Relaxed structures from a DFT study of a Ge vacancy near the interface of pseudomorphic Si on Si0.75Ge0.25(001)

They can include metastable forms and reference structures, such as a clean host or a free molecule. Learned potentials proposed many of the starting structures, and made any amorphous part.

A periodic cell (Ge29Si210, charge -2), relaxed in r2SCAN:
239
Lattice="12.287 0 0 0 12.287 0 0 0 32.6992" pbc="T T T"
Si 7.998 0.61 0.701
Si 11.68 1.877 0.707
Si 3.073 3.063 0.722
Si 6.751 4.329 0.705
Ge 10.448 5.531 0.73
Si 1.855 6.749 0.72
Si 5.53 8 0.72
Ge 9.213 9.224 0.727
Ge 0.64 10.409 0.703
Si 4.316 11.675 0.725
Ge 0.028 0.033 2.095
Si 3.709 1.232 2.087
Ge 7.397 2.472 2.096
Si 11.09 3.677 2.119
Si 2.445 4.901 2.07
Si 6.18 6.169 2.069
Si 9.857 7.385 2.131
Si 1.257 8.565 2.114
Si 4.916 9.834 2.094
Si 8.569 11.089 2.098
Ge 4.305 5.552 3.445
Si 8.007 6.777 3.447
Si 1.898 0.623 3.469
Si 5.538 1.82 3.464
Si 9.273 3.066 3.487
Si 0.63 4.328 3.472
Si 11.708 7.98 3.482
Si 3.084 9.228 3.469
Si 6.75 10.458 3.461
Ge 10.424 11.685 3.506
Si 6.168 0.012 4.838
Si 3.666 7.397 4.839
Si 7.387 8.609 4.785
Si 11.108 9.814 4.834
Si 2.513 11.087 4.823
Si 9.843 1.266 4.903
Ge 1.248 2.466 4.869
Ge 4.942 3.666 4.877
Ge 8.65 4.931 4.865
Si 0.036 6.156 4.866
Si 7.988 0.656 6.217
Si 1.868 6.777 6.238
Ge 5.553 7.972 6.189
Ge 9.248 9.178 6.188
Ge 0.659 10.485 6.232
Si 4.324 11.737 6.195
Si 11.681 1.85 6.279
Si 3.086 3.085 6.278
Si 6.802 4.298 6.257
Si 10.527 5.519 6.266
Si 3.726 1.252 7.616
Si 7.403 2.469 7.614
Si 2.477 4.935 7.605
Si 6.165 6.125 7.596
Si 9.847 7.335 7.601
Si 1.273 8.623 7.608
Ge 4.952 9.888 7.583
Ge 8.652 11.087 7.599
Si 0.057 0.05 7.662
Si 11.127 3.687 7.658
Si 4.326 5.512 8.942
Si 8.008 6.721 8.938
Si 1.914 0.665 9.024
Si 5.561 1.883 8.973
Si 9.256 3.062 8.976
Si 0.704 4.284 9.038
Ge 11.695 8.013 8.983
Ge 3.085 9.31 9.043
Si 6.799 10.462 8.965
Si 10.508 11.699 9.002
Ge 6.193 0.012 10.344
Si 4.915 3.71 10.338
Si 8.585 4.896 10.308
Si 0.048 6.141 10.342
Ge 7.407 8.591 10.33
Si 9.88 1.235 10.352
Ge 3.712 7.348 10.356
Si 11.108 9.884 10.391
Si 1.433 2.486 10.455
Si 2.539 11.197 10.471
Si 8.042 0.661 11.718
Ge 11.776 1.819 11.71
Si 6.766 4.274 11.676
Ge 10.431 5.557 11.673
Si 1.834 6.755 11.73
Si 5.565 7.938 11.731
Si 9.249 9.266 11.723
Si 0.68 10.497 11.742
Si 3.301 3.009 11.921
Ge 4.383 11.933 11.966
Si 7.076 2.368 13.04
Si 2.449 4.908 13.044
Ge 10.975 3.658 13.104
Si 6.126 6.09 13.066
Si 9.782 7.403 13.059
Si 1.267 8.623 13.053
Ge 4.95 9.813 13.072
Si 8.639 11.099 13.079
Si 0.194 0.03 13.158
Si 4.653 1.597 13.831
Si 2.16 0.679 14.445
Si 8.992 3.031 14.37
Si 0.612 4.267 14.414
Si 4.256 5.515 14.433
Si 7.951 6.748 14.417
Ge 11.659 8.02 14.41
Si 10.521 11.694 14.41
Si 3.068 9.21 14.459
Si 6.791 10.461 14.462
Si 5.914 0.068 15.578
Si 4.765 3.508 15.576
Ge 9.727 1.223 15.767
Ge 1.194 2.405 15.808
Si 8.517 4.879 15.756
Ge 12.269 6.104 15.803
Si 3.665 7.36 15.788
Si 7.357 8.591 15.78
Si 11.025 9.862 15.807
Si 2.425 11.053 15.801
Si 7.783 0.59 17.032
Si 6.618 4.203 17.005
Si 3.054 3.082 17.149
Si 10.36 5.485 17.134
Si 5.505 7.973 17.132
Si 9.18 9.203 17.138
Si 0.584 10.438 17.147
Si 4.278 11.63 17.128
Si 11.591 1.835 17.162
Si 1.844 6.75 17.172
Si 7.296 2.432 18.434
Si 6.082 6.072 18.422
Si 8.501 11.066 18.435
Si 3.652 1.206 18.471
Si 11 3.672 18.508
Si 2.432 4.9 18.516
Si 9.787 7.347 18.482
Si 1.194 8.593 18.502
Si 4.884 9.808 18.498
Si 12.233 12.278 18.495
Si 1.806 0.607 19.833
Si 5.485 1.825 19.833
Si 9.14 3.046 19.82
Si 0.571 4.29 19.847
Si 7.925 6.713 19.803
Si 11.632 7.962 19.841
Si 6.718 10.421 19.847
Si 10.364 11.662 19.809
Si 4.273 5.517 19.851
Si 3.039 9.203 19.851
Si 9.778 1.213 21.183
Si 1.193 2.445 21.196
Si 4.884 3.668 21.198
Si 8.553 4.893 21.184
Si 12.252 6.129 21.205
Si 3.658 7.361 21.204
Si 7.332 8.565 21.179
Si 11.002 9.819 21.173
Si 2.421 11.053 21.194
Si 6.109 12.274 21.194
Si 11.63 1.829 22.539
Si 10.403 5.51 22.544
Si 9.176 9.188 22.54
Si 0.568 10.435 22.534
Si 7.95 0.597 22.552
Si 3.038 3.062 22.551
Si 6.724 4.285 22.555
Si 1.812 6.745 22.554
Si 5.5 7.974 22.555
Si 4.267 11.665 22.551
Si 3.659 1.222 23.907
Si 7.347 2.444 23.909
Si 11.028 3.672 23.903
Si 2.431 4.905 23.91
Si 6.118 6.132 23.91
Si 9.802 7.355 23.904
Si 1.197 8.596 23.899
Si 4.89 9.823 23.906
Si 8.572 11.039 23.901
Si 12.254 12.277 23.899
Si 1.814 0.607 25.258
Si 5.505 1.834 25.264
Si 9.191 3.059 25.265
Si 0.587 4.291 25.261
Si 4.277 5.52 25.265
Si 7.964 6.746 25.265
Si 11.648 7.975 25.259
Si 3.045 9.211 25.256
Si 6.734 10.434 25.264
Si 10.417 11.659 25.259
Si 9.812 1.218 26.621
Si 1.21 2.452 26.619
Si 4.899 3.679 26.62
Si 8.583 4.904 26.621
Si 12.269 6.136 26.619
Si 3.667 7.369 26.614
Si 7.357 8.593 26.619
Si 11.042 9.821 26.618
Si 2.44 11.055 26.615
Si 6.126 12.28 26.62
Si 7.969 0.609 27.978
Si 11.659 1.839 27.978
Si 3.059 3.067 27.975
Si 6.742 4.292 27.978
Si 10.428 5.52 27.976
Si 1.83 6.755 27.973
Si 5.514 7.979 27.97
Si 9.202 9.212 27.977
Si 0.602 10.439 27.972
Si 4.284 11.669 27.976
Si 3.68 1.23 29.336
Si 7.362 2.452 29.338
Si 11.052 3.684 29.339
Si 2.454 4.915 29.33
Si 6.13 6.139 29.33
Si 9.819 7.366 29.329
Si 1.226 8.601 29.331
Si 4.911 9.824 29.325
Si 8.595 11.059 29.336
Si -0.001 12.285 29.33
Si 1.842 0.613 30.692
Si 5.522 1.843 30.701
Si 9.207 3.068 30.693
Si 0.618 4.303 30.689
Si 4.293 5.529 30.697
Si 7.973 6.758 30.684
Si 11.668 7.981 30.677
Si 3.079 9.208 30.688
Si 6.75 10.444 30.688
Si 10.445 11.68 30.686
Si 1.236 2.462 32.049
Si 8.579 4.915 32.036
Si 0.024 6.155 32.041
Si 7.348 8.597 32.039
Si 11.059 9.827 32.016
Si 2.499 11.063 32.035
Si 6.149 -0.001 32.055
Si 9.839 1.234 32.056
Si 4.908 3.689 32.06
Si 3.69 7.373 32.062

A periodic cell (Ge29Si210, charge -1, net moment 1 μB), relaxed in r2SCAN:
239
Lattice="12.287 0 0 0 12.287 0 0 0 32.6992" pbc="T T T"
Si 7.981 0.605 0.693
Si 11.664 1.873 0.701
Si 3.058 3.064 0.718
Si 6.735 4.328 0.697
Ge 10.432 5.528 0.723
Si 1.837 6.75 0.717
Si 5.512 8 0.712
Ge 9.198 9.221 0.72
Ge 0.626 10.407 0.698
Si 4.301 11.674 0.72
Ge 0.004 0.027 2.089
Si 3.684 1.229 2.079
Ge 7.369 2.467 2.082
Si 11.063 3.67 2.107
Si 2.422 4.9 2.063
Si 6.153 6.168 2.056
Si 9.831 7.379 2.122
Si 1.23 8.563 2.111
Si 4.893 9.831 2.087
Si 8.544 11.082 2.087
Ge 4.28 5.553 3.436
Si 7.974 6.778 3.433
Si 1.872 0.619 3.461
Si 5.511 1.817 3.453
Si 9.239 3.06 3.469
Si 0.601 4.322 3.456
Si 11.675 7.975 3.475
Si 3.058 9.225 3.461
Si 6.724 10.454 3.453
Ge 10.393 11.677 3.492
Si 6.132 0.006 4.826
Ge 8.601 4.925 4.838
Si 12.286 6.144 4.848
Si 3.638 7.394 4.832
Si 7.353 8.603 4.779
Si 11.058 9.805 4.826
Si 2.478 11.081 4.813
Si 9.8 1.257 4.88
Ge 1.212 2.462 4.855
Ge 4.905 3.662 4.862
Si 7.948 0.65 6.202
Si 11.633 1.845 6.248
Si 6.759 4.294 6.242
Si 10.467 5.52 6.227
Si 1.833 6.76 6.215
Ge 5.52 7.974 6.188
Ge 9.196 9.18 6.197
Ge 0.614 10.468 6.205
Si 4.289 11.729 6.184
Si 3.05 3.079 6.262
Si 12.277 0.032 7.617
Si 3.678 1.242 7.597
Si 7.356 2.461 7.594
Si 11.05 3.688 7.604
Si 2.445 4.926 7.593
Si 6.129 6.118 7.587
Si 9.8 7.32 7.587
Si 1.223 8.598 7.573
Ge 4.912 9.889 7.585
Ge 8.576 11.092 7.612
Si 4.295 5.508 8.943
Si 7.964 6.72 8.935
Si 1.843 0.623 8.961
Si 5.519 1.862 8.954
Si 9.2 3.06 8.953
Si 0.614 4.3 8.96
Ge 11.654 7.989 8.957
Ge 3.028 9.277 9.001
Si 6.72 10.496 9.012
Si 10.455 11.687 8.981
Si 9.806 1.225 10.32
Si 1.27 2.466 10.312
Si 4.904 3.684 10.32
Si 8.553 4.891 10.3
Si 0.021 6.129 10.327
Ge 7.359 8.597 10.323
Ge 6.047 0.042 10.431
Ge 3.686 7.349 10.351
Si 11.043 9.852 10.352
Si 2.445 11.144 10.406
Si 7.991 0.637 11.713
Ge 11.698 1.795 11.678
Si 3.087 3.073 11.673
Si 6.736 4.299 11.689
Ge 10.411 5.554 11.665
Si 1.824 6.728 11.721
Si 5.524 7.989 11.736
Si 9.208 9.248 11.707
Si 0.606 10.437 11.686
Ge 4.083 12.03 12.013
Si 1.251 8.603 13.037
Si 7.345 2.464 13.061
Ge 11.055 3.68 13.087
Si 2.476 4.881 13.051
Si 6.136 6.138 13.066
Si 9.781 7.404 13.053
Ge 4.877 9.892 13.062
Si 8.597 11.079 13.068
Si 0.047 12.238 13.088
Si 2.003 0.537 14.272
Si 5.505 1.822 14.387
Si 9.165 3.091 14.432
Si 0.662 4.267 14.416
Si 4.302 5.505 14.423
Si 7.97 6.764 14.426
Ge 11.663 8.007 14.406
Si 6.768 10.454 14.437
Si 10.459 11.658 14.407
Si 3.059 9.174 14.451
Ge 1.298 2.362 15.721
Si 6.12 0.006 15.766
Ge 9.812 1.223 15.789
Si 4.923 3.652 15.758
Si 8.586 4.926 15.79
Ge 0.022 6.106 15.806
Si 3.691 7.341 15.788
Si 7.372 8.608 15.784
Si 11.047 9.854 15.806
Si 2.451 11.042 15.756
Si 11.699 1.827 17.146
Si 3.106 3.057 17.143
Si 6.748 4.293 17.133
Si 5.53 7.981 17.136
Si 9.211 9.208 17.148
Si 0.62 10.445 17.137
Si 4.288 11.655 17.123
Si 7.944 0.595 17.158
Si 10.423 5.504 17.162
Si 1.879 6.748 17.178
Si 3.695 1.211 18.494
Si 7.364 2.453 18.497
Si 11.064 3.664 18.5
Si 2.47 4.89 18.506
Si 6.14 6.137 18.494
Si 9.829 7.363 18.502
Si 1.233 8.6 18.5
Si 4.911 9.824 18.49
Si 8.588 11.045 18.506
Si 0.002 12.276 18.503
Si 1.847 0.608 19.852
Si 5.528 1.832 19.857
Si 9.215 3.055 19.85
Si 0.617 4.29 19.853
Si 4.305 5.519 19.859
Si 7.983 6.749 19.852
Si 11.676 7.977 19.852
Si 3.073 9.213 19.854
Si 6.749 10.43 19.857
Si 10.44 11.662 19.851
Si 9.826 1.216 21.209
Si 1.228 2.448 21.209
Si 4.916 3.676 21.212
Si 8.601 4.903 21.203
Si 0.002 6.134 21.206
Si 3.684 7.366 21.206
Si 7.367 8.59 21.211
Si 11.056 9.82 21.206
Si 2.458 11.054 21.21
Si 6.143 12.277 21.21
Si 7.985 0.603 22.565
Si 11.67 1.835 22.561
Si 3.069 3.067 22.563
Si 6.759 4.29 22.563
Si 10.443 5.52 22.559
Si 1.842 6.753 22.562
Si 5.525 7.978 22.564
Si 9.212 9.207 22.562
Si 0.612 10.438 22.56
Si 4.299 11.668 22.565
Si 3.682 1.224 23.918
Si 7.371 2.448 23.918
Si 11.055 3.679 23.916
Si 2.454 4.91 23.917
Si 6.142 6.135 23.917
Si 9.828 7.363 23.915
Si 1.225 8.596 23.916
Si 4.912 9.823 23.917
Si 8.599 11.049 23.92
Si 12.283 12.281 23.917
Si 1.838 0.612 25.271
Si 5.526 1.837 25.271
Si 9.212 3.064 25.272
Si 0.61 4.297 25.271
Si 4.297 5.523 25.27
Si 7.985 6.75 25.27
Si 11.668 7.981 25.271
Si 3.068 9.212 25.269
Si 6.754 10.437 25.272
Si 10.441 11.668 25.274
Si 9.826 1.224 26.63
Si 1.224 2.456 26.627
Si 4.91 3.68 26.624
Si 8.595 4.906 26.626
Si 12.281 6.139 26.627
Si 3.681 7.368 26.621
Si 7.37 8.594 26.624
Si 11.055 9.825 26.627
Si 2.453 11.056 26.624
Si 6.137 12.281 26.626
Si 7.978 0.611 27.981
Si 11.669 1.844 27.984
Si 3.068 3.071 27.98
Si 6.75 4.294 27.981
Si 10.436 5.523 27.98
Si 1.839 6.757 27.978
Si 5.525 7.98 27.974
Si 9.21 9.213 27.981
Si 0.612 10.442 27.978
Si 4.293 11.671 27.981
Si 0 -0.001 29.333
Si 3.68 1.23 29.338
Si 7.361 2.452 29.338
Si 11.052 3.685 29.343
Si 2.454 4.916 29.333
Si 6.13 6.138 29.332
Si 9.819 7.366 29.331
Si 1.227 8.601 29.333
Si 4.912 9.823 29.327
Si 8.595 11.058 29.337
Si 1.839 0.615 30.693
Si 5.519 1.843 30.7
Si 9.203 3.067 30.691
Si 0.615 4.304 30.69
Si 4.289 5.53 30.697
Si 7.97 6.758 30.682
Si 11.665 7.981 30.676
Si 3.075 9.21 30.687
Si 6.747 10.444 30.686
Si 10.442 11.679 30.684
Si 1.224 2.46 32.048
Si 8.567 4.912 32.031
Si 0.012 6.154 32.039
Si 7.336 8.594 32.035
Si 11.048 9.825 32.014
Si 2.488 11.061 32.033
Si 9.827 1.23 32.052
Si 4.895 3.688 32.056
Si 3.675 7.372 32.059
Si 6.136 12.283 32.05

A periodic cell (Ge29Si210, charge -1, net moment 1 μB), relaxed in r2SCAN:
239
Lattice="12.287 0 0 0 12.287 0 0 0 32.6992" pbc="T T T"
Si 8.005 0.615 0.699
Si 11.689 1.881 0.706
Si 3.084 3.074 0.728
Si 6.759 4.339 0.703
Ge 10.457 5.537 0.728
Si 1.864 6.758 0.725
Si 5.536 8.01 0.721
Ge 9.223 9.23 0.725
Ge 0.652 10.416 0.706
Si 4.325 11.683 0.729
Ge 0.033 0.038 2.099
Si 3.711 1.238 2.092
Ge 7.397 2.478 2.09
Si 11.092 3.68 2.114
Si 2.452 4.913 2.077
Si 6.182 6.18 2.067
Si 9.86 7.391 2.129
Si 1.261 8.573 2.121
Si 4.92 9.842 2.099
Si 8.57 11.093 2.094
Si 8.005 6.791 3.444
Si 1.9 0.629 3.477
Si 5.54 1.831 3.465
Si 9.268 3.075 3.477
Si 0.63 4.33 3.467
Ge 4.311 5.571 3.453
Si 11.706 7.984 3.483
Si 3.086 9.239 3.478
Si 6.753 10.466 3.466
Ge 10.42 11.691 3.499
Si 6.167 0.023 4.838
Si 7.387 8.617 4.795
Si 11.09 9.819 4.831
Si 2.504 11.093 4.837
Si 9.831 1.274 4.889
Ge 1.244 2.473 4.873
Ge 4.939 3.679 4.878
Ge 8.636 4.941 4.851
Si 0.027 6.151 4.858
Si 3.674 7.416 4.856
Si 7.983 0.671 6.215
Si 10.5 5.534 6.247
Si 1.862 6.765 6.223
Ge 5.563 7.997 6.22
Ge 9.239 9.189 6.207
Ge 0.632 10.483 6.228
Si 4.325 11.747 6.198
Si 11.659 1.864 6.265
Si 3.085 3.096 6.282
Si 6.795 4.314 6.257
Si 0.01 0.056 7.641
Si 3.722 1.258 7.615
Si 7.403 2.487 7.611
Si 11.078 3.703 7.631
Si 2.474 4.94 7.615
Si 6.167 6.132 7.615
Si 9.832 7.333 7.609
Si 1.23 8.593 7.577
Ge 4.969 9.929 7.616
Ge 8.644 11.113 7.61
Si 1.872 0.661 8.966
Si 5.566 1.9 8.972
Si 9.232 3.085 8.994
Si 0.641 4.319 8.986
Si 4.33 5.515 8.966
Si 8.004 6.73 8.967
Ge 11.676 7.984 9.001
Ge 3.054 9.26 8.965
Si 6.818 10.531 9.029
Si 10.481 11.725 9.03
Si 1.288 2.491 10.336
Ge 7.406 8.619 10.339
Si 2.438 11.117 10.335
Ge 6.261 0.134 10.441
Si 9.852 1.274 10.392
Si 4.949 3.702 10.359
Si 8.589 4.911 10.354
Si 0.009 6.11 10.39
Ge 3.694 7.361 10.352
Si 11.077 9.873 10.373
Ge 11.733 1.866 11.747
Si 3.108 3.099 11.704
Si 6.773 4.327 11.75
Si 1.836 6.737 11.733
Si 5.542 7.998 11.715
Si 9.242 9.28 11.734
Si 0.649 10.449 11.71
Ge 4.3 11.734 11.719
Ge 10.43 5.469 11.788
Si 8.105 0.83 11.929
Si 3.709 1.293 13.104
Si 2.474 4.91 13.074
Si 6.126 6.179 13.056
Si 9.79 7.404 13.061
Si 1.262 8.605 13.05
Ge 4.941 9.836 13.109
Si 8.654 11.127 13.107
Si 0.051 12.252 13.087
Si 7.496 2.755 13.382
Ge 10.882 3.538 13.358
Si 1.886 0.59 14.435
Si 0.644 4.253 14.394
Si 4.307 5.524 14.432
Si 7.964 6.748 14.411
Ge 11.67 8.003 14.418
Si 5.561 1.893 14.46
Si 3.064 9.193 14.458
Si 6.818 10.478 14.457
Si 10.501 11.689 14.46
Si 8.46 4.682 15.474
Ge 9.849 1.427 15.59
Si 6.166 0.028 15.799
Ge 1.25 2.436 15.822
Si 4.884 3.69 15.821
Ge 0.006 6.076 15.79
Si 3.685 7.352 15.795
Si 7.384 8.599 15.784
Si 11.072 9.853 15.811
Si 2.478 11.044 15.798
Si 10.324 5.362 16.976
Si 8.045 0.65 17.079
Si 11.65 1.804 17.146
Si 6.766 4.285 17.091
Si 5.537 7.984 17.133
Si 9.226 9.196 17.136
Si 4.323 11.669 17.141
Si 3.092 3.068 17.194
Si 1.861 6.741 17.17
Si 0.632 10.439 17.155
Si 9.806 7.271 18.394
Si 3.707 1.214 18.514
Si 7.384 2.448 18.466
Si 11.038 3.656 18.463
Si 2.462 4.906 18.526
Si 6.16 6.128 18.467
Si 1.239 8.587 18.5
Si 4.926 9.824 18.495
Si 8.613 11.072 18.459
Si 0.01 12.275 18.503
Si 5.557 1.832 19.846
Si 9.214 3.055 19.838
Si 0.592 4.292 19.833
Si 4.323 5.517 19.847
Si 7.997 6.736 19.824
Si 11.651 7.927 19.79
Si 6.779 10.442 19.832
Si 10.447 11.654 19.838
Si 1.853 0.603 19.854
Si 3.083 9.207 19.852
Si 9.834 1.213 21.195
Si 1.226 2.452 21.192
Si 4.932 3.674 21.201
Si 8.607 4.9 21.194
Si -0.001 6.13 21.193
Si 3.705 7.362 21.2
Si 7.389 8.589 21.181
Si 11.05 9.787 21.164
Si 2.468 11.048 21.207
Si 6.161 12.275 21.201
Si 3.076 3.068 22.545
Si 1.85 6.749 22.544
Si 5.548 7.98 22.548
Si 9.223 9.198 22.548
Si 0.61 10.417 22.532
Si 7.999 0.601 22.559
Si 11.676 1.831 22.551
Si 6.771 4.292 22.558
Si 10.448 5.518 22.552
Si 4.314 11.665 22.555
Si 3.693 1.225 23.903
Si 7.384 2.448 23.912
Si 11.066 3.677 23.909
Si 2.466 4.909 23.904
Si 6.157 6.138 23.91
Si 9.839 7.361 23.91
Si 1.237 8.591 23.903
Si 4.932 9.822 23.907
Si 8.614 11.045 23.91
Si 0.003 12.268 23.896
Si 1.848 0.605 25.254
Si 5.537 1.839 25.262
Si 9.226 3.065 25.268
Si 0.624 4.296 25.262
Si 4.31 5.526 25.26
Si 7.999 6.751 25.269
Si 11.683 7.98 25.264
Si 3.083 9.211 25.257
Si 6.771 10.437 25.267
Si 10.455 11.665 25.267
Si 9.843 1.224 26.625
Si 1.239 2.452 26.616
Si 4.926 3.683 26.617
Si 8.611 4.908 26.625
Si 0.011 6.139 26.623
Si 3.697 7.371 26.615
Si 7.387 8.596 26.623
Si 11.073 9.825 26.623
Si 2.471 11.057 26.615
Si 6.154 12.284 26.619
Si 7.995 0.614 27.978
Si 11.687 1.846 27.98
Si 3.084 3.072 27.973
Si 6.765 4.297 27.979
Si 10.454 5.525 27.979
Si 1.857 6.76 27.975
Si 5.541 7.984 27.972
Si 9.229 9.216 27.98
Si 0.631 10.445 27.975
Si 4.311 11.674 27.977
Si 0.021 0.003 29.333
Si 3.701 1.234 29.336
Si 7.381 2.456 29.338
Si 11.073 3.689 29.343
Si 2.473 4.919 29.33
Si 6.149 6.142 29.332
Si 9.84 7.371 29.332
Si 1.248 8.605 29.333
Si 4.931 9.828 29.326
Si 8.615 11.063 29.337
Si 1.861 0.621 30.695
Si 5.539 1.849 30.702
Si 9.224 3.073 30.693
Si 0.637 4.31 30.692
Si 4.309 5.535 30.698
Si 7.99 6.763 30.684
Si 11.687 7.987 30.679
Si 3.097 9.216 30.689
Si 6.767 10.45 30.688
Si 10.464 11.685 30.686
Si 8.591 4.919 32.035
Si 0.037 6.162 32.043
Si 7.359 8.601 32.039
Si 11.073 9.833 32.018
Si 2.513 11.069 32.037
Si 6.159 0.004 32.054
Si 9.851 1.236 32.056
Si 1.25 2.469 32.053
Si 4.919 3.695 32.061
Si 3.7 7.379 32.063

A periodic cell (Ge29Si210, charge -1, net moment 1 μB), relaxed in r2SCAN:
239
Lattice="12.287 0 0 0 12.287 0 0 0 32.6992" pbc="T T T"
Si 7.994 0.61 0.7
Si 11.677 1.88 0.709
Si 3.07 3.068 0.722
Si 6.747 4.332 0.703
Ge 10.444 5.533 0.73
Si 1.849 6.753 0.721
Si 5.525 8.004 0.717
Ge 9.211 9.226 0.727
Ge 0.638 10.412 0.703
Si 4.312 11.678 0.724
Ge 0.021 0.035 2.097
Si 3.702 1.236 2.085
Ge 7.39 2.474 2.091
Si 11.083 3.681 2.119
Si 2.439 4.907 2.07
Si 6.172 6.174 2.064
Si 9.849 7.387 2.131
Si 1.248 8.569 2.117
Si 4.91 9.837 2.091
Si 8.562 11.089 2.096
Ge 4.297 5.562 3.443
Si 7.994 6.785 3.444
Si 1.891 0.63 3.468
Si 5.53 1.826 3.46
Si 9.261 3.07 3.482
Si 0.623 4.336 3.472
Si 11.696 7.984 3.486
Si 3.077 9.234 3.467
Si 6.74 10.461 3.461
Ge 10.413 11.687 3.503
Si 6.157 0.018 4.833
Si 3.659 7.406 4.841
Si 7.371 8.613 4.788
Si 11.085 9.817 4.837
Si 2.504 11.093 4.82
Si 9.826 1.269 4.896
Ge 1.237 2.474 4.867
Ge 4.93 3.674 4.871
Ge 8.629 4.937 4.855
Si 0.027 6.162 4.87
Si 7.971 0.665 6.214
Si 10.498 5.532 6.25
Si 1.864 6.785 6.241
Ge 5.54 7.98 6.202
Ge 9.221 9.188 6.199
Ge 0.645 10.486 6.218
Si 4.315 11.745 6.192
Si 11.663 1.858 6.268
Si 3.076 3.096 6.275
Si 6.783 4.308 6.254
Si 0.031 0.048 7.639
Si 3.714 1.26 7.609
Si 7.383 2.479 7.607
Si 11.084 3.699 7.632
Si 2.474 4.944 7.61
Si 6.151 6.127 7.607
Si 9.82 7.335 7.601
Si 1.26 8.634 7.604
Ge 4.944 9.906 7.591
Ge 8.622 11.103 7.609
Si 1.886 0.665 8.988
Si 5.544 1.894 8.972
Si 9.226 3.073 8.974
Si 0.652 4.319 8.99
Si 4.319 5.518 8.969
Si 7.988 6.718 8.956
Ge 11.675 8.019 8.964
Ge 3.076 9.32 9.04
Si 6.774 10.486 8.998
Si 10.492 11.705 8.993
Si 9.844 1.238 10.333
Si 8.553 4.884 10.334
Si 0.02 6.156 10.328
Ge 7.397 8.601 10.335
Ge 6.192 0.065 10.385
Si 1.314 2.494 10.358
Si 4.926 3.705 10.366
Ge 3.706 7.37 10.367
Si 11.085 9.88 10.37
Si 2.491 11.21 10.457
Ge 11.723 1.831 11.687
Ge 10.418 5.561 11.673
Si 1.807 6.79 11.711
Si 5.558 7.978 11.745
Si 9.247 9.258 11.72
Si 0.646 10.488 11.725
Si 8.055 0.669 11.76
Si 3.118 3.116 11.779
Si 6.76 4.24 11.757
Ge 4.349 11.917 11.941
Si 2.428 4.973 13.045
Si 0.065 0.005 13.107
Ge 11.041 3.689 13.1
Si 6.136 6.114 13.076
Si 9.786 7.404 13.063
Si 1.253 8.637 13.054
Ge 4.958 9.851 13.131
Si 8.634 11.078 13.082
Si 7.269 2.376 13.169
Si 3.871 1.604 13.487
Si 9.14 3.056 14.41
Si 0.637 4.296 14.428
Si 4.268 5.506 14.409
Si 7.97 6.743 14.429
Ge 11.66 8.021 14.416
Si 10.483 11.675 14.432
Si 1.91 0.641 14.464
Si 3.063 9.203 14.459
Si 6.826 10.473 14.498
Si 4.726 3.426 15.46
Si 6.127 0.118 15.632
Ge 9.78 1.218 15.808
Ge 1.165 2.437 15.845
Si 8.546 4.876 15.766
Ge 12.273 6.117 15.817
Si 3.676 7.347 15.789
Si 7.385 8.583 15.79
Si 11.05 9.859 15.819
Si 2.471 11.059 15.803
Si 6.624 4.129 16.94
Si 7.895 0.549 17.123
Si 3.079 3.049 17.125
Si 5.526 7.96 17.126
Si 4.361 11.678 17.075
Si 11.61 1.826 17.212
Si 10.375 5.484 17.157
Si 1.859 6.748 17.175
Si 9.212 9.192 17.154
Si 0.619 10.446 17.151
Si 7.325 2.419 18.442
Si 6.091 6.028 18.382
Si 3.687 1.195 18.467
Si 11.015 3.673 18.531
Si 2.459 4.886 18.494
Si 9.81 7.341 18.498
Si 1.222 8.595 18.505
Si 4.91 9.822 18.466
Si 8.576 11.033 18.494
Si 12.272 12.268 18.523
Si 1.847 0.598 19.842
Si 5.511 1.818 19.836
Si 9.155 3.047 19.836
Si 0.603 4.279 19.845
Si 4.296 5.499 19.836
Si 7.934 6.687 19.787
Si 11.66 7.96 19.848
Si 3.074 9.207 19.841
Si 6.739 10.412 19.844
Si 10.42 11.644 19.853
Si 9.8 1.208 21.193
Si 1.22 2.437 21.198
Si 4.903 3.66 21.198
Si 8.57 4.89 21.192
Si 12.282 6.122 21.202
Si 3.683 7.353 21.188
Si 7.34 8.545 21.167
Si 11.04 9.803 21.203
Si 2.451 11.042 21.201
Si 6.13 12.264 21.195
Si 11.653 1.826 22.543
Si 10.426 5.507 22.542
Si 1.84 6.741 22.55
Si 9.188 9.173 22.535
Si 7.968 0.59 22.555
Si 3.06 3.057 22.555
Si 6.739 4.279 22.559
Si 5.516 7.963 22.553
Si 0.602 10.425 22.551
Si 4.291 11.658 22.557
Si 3.676 1.215 23.91
Si 7.361 2.437 23.911
Si 11.046 3.669 23.903
Si 2.449 4.901 23.91
Si 6.131 6.125 23.913
Si 9.818 7.348 23.904
Si 1.223 8.585 23.907
Si 4.907 9.812 23.907
Si 8.585 11.027 23.898
Si 12.272 12.272 23.903
Si 1.829 0.605 25.261
Si 5.518 1.829 25.267
Si 9.206 3.055 25.264
Si 0.603 4.29 25.261
Si 4.29 5.516 25.269
Si 7.978 6.74 25.265
Si 11.663 7.971 25.259
Si 3.064 9.204 25.263
Si 6.748 10.427 25.265
Si 10.43 11.652 25.256
Si 9.822 1.213 26.619
Si 1.221 2.45 26.619
Si 4.909 3.674 26.622
Si 8.593 4.898 26.622
Si 12.279 6.133 26.62
Si 3.68 7.364 26.62
Si 7.37 8.587 26.621
Si 11.053 9.817 26.618
Si 2.451 11.051 26.617
Si 6.136 12.274 26.621
Si 7.978 0.606 27.977
Si 11.667 1.837 27.976
Si 3.066 3.066 27.977
Si 6.75 4.29 27.98
Si 10.436 5.518 27.977
Si 1.838 6.753 27.975
Si 5.525 7.976 27.973
Si 9.212 9.209 27.977
Si 0.611 10.438 27.973
Si 4.293 11.667 27.978
Si 3.685 1.228 29.337
Si 7.366 2.449 29.338
Si 11.056 3.681 29.339
Si 2.457 4.914 29.332
Si 6.135 6.136 29.333
Si 9.824 7.364 29.329
Si 1.231 8.599 29.332
Si 4.917 9.822 29.326
Si 8.601 11.056 29.335
Si 0.004 12.283 29.33
Si 1.844 0.614 30.693
Si 5.525 1.843 30.701
Si 9.209 3.067 30.693
Si 0.62 4.303 30.69
Si 4.295 5.53 30.698
Si 7.977 6.758 30.684
Si 11.671 7.981 30.678
Si 3.081 9.209 30.688
Si 6.754 10.445 30.687
Si 10.448 11.68 30.686
Si 8.579 4.914 32.035
Si 0.022 6.156 32.041
Si 7.348 8.597 32.038
Si 11.059 9.828 32.017
Si 2.498 11.064 32.035
Si 6.148 -0.001 32.054
Si 9.839 1.233 32.057
Si 1.235 2.462 32.05
Si 4.907 3.69 32.06
Si 3.687 7.374 32.062
